First-principles data

r2SCAN ΔSCF on r2SCAN+rVV10 geometries gives a surface O atom (bonded to H and Si, and to Hf of the adsorbate; level with the adsorbate-free surface's top heavy atom) beside the adsorbed product of the step O-Hf(NEt2)3* + H2O → O-Hf(NEt2)2(OH)* + HNEt2 (earlier: Hf(NEt2)4 binds at O-H and loses NEt2 as HNEt2) on silanol-terminated SiO2 (α-cristobalite, (101) face) with 4.9 single ≡Si–OH sites per nm² (coverage = 0.61/nm2) (remark: its lab check passed, but had no case like this; the product may have lower forms) an O 1s core-electron binding energy (CEBE) from the adsorbate-free substrate's vacuum level on a scale anchored to one measured line of 538.82 eV, an O 1s chemical shift referenced to the substrate's own O 1s line of 0.85 eV, an O 1s CLS in the initial-state approximation, relative to the substrate peak of 0.78 eV and a final-state component of the O 1s CLS (referenced to the substrate line) of 0.07 eV.